DFT (PBEsol) run on tetragonal ScHf₂Zr₄Ti [#123], Sc(Hf) (q = 0) center (next to 4 Ti and 8 Zr), 32-atom cell finished: DOS near E_F (about ±0.4 eV) = 1.424 states/eV per atom